Computed values

SnZrTiHf [P4mm], on the lattice of HfTiNbSn; r2SCAN+SOC; density of states within about 0.2 eV of the Fermi level 1.185 states/eV per atom; mean Fermi velocity 2.628 10⁵ m/s
As₄Te₃ [R3̄m], at 1.5 GPa; WC; density of states within about 0.2 eV of the Fermi level 0.103 states/eV per atom
AuPdRuV [Pmmm]; PBEsol; density of states within about 0.2 eV of the Fermi level 0.863 states/eV per atom; mean Fermi velocity 2.757 10⁵ m/s; spin polarisation near the Fermi level 51.12 %; shear modulus (Hill average) 112.1 GPa; Young's modulus (Hill average) 290.5 GPa; largest spin moment on one atom 0.691 μB
NiCa₄ [Pm3̄m]; r2SCAN; density of states within about 0.2 eV of the Fermi level 0.682 states/eV per atom
NiCoScHf [Amm2]; HSE06; density of states within about 0.2 eV of the Fermi level 0.455 states/eV per atom; mean Fermi velocity 4.161 10⁵ m/s; shear modulus (Hill average) 47.19 GPa; Young's modulus (Hill average) 126.8 GPa; Poisson's ratio (Hill average) 0.343; longitudinal speed of sound in a polycrystal 4.692 km/s
AlLa₂Si₂ [Immm]; AM05; density of states within about 0.2 eV of the Fermi level 0.751 states/eV per atom
ordered Zr₀.₅Ti₀.₅B₂ [Immm]; HSE06; density of states within about 0.2 eV of the Fermi level 0.095 states/eV per atom
Pd7Al [Fm-3m]; PBEsol; density of states within about 0.2 eV of the Fermi level 1.327 states/eV per atom; shear modulus (Hill average) 62.06 GPa; Young's modulus (Hill average) 168.7 GPa; elastic constant C11 248.1 GPa; elastic constant C12 174.8 GPa; elastic constant C44 88.32 GPa